rev-vdW-DF2 gives SnPbS2 [Pmn21] ((2+2) SL) a mean distance from Pb to its 3 nearest neighbours of 2.807 Å.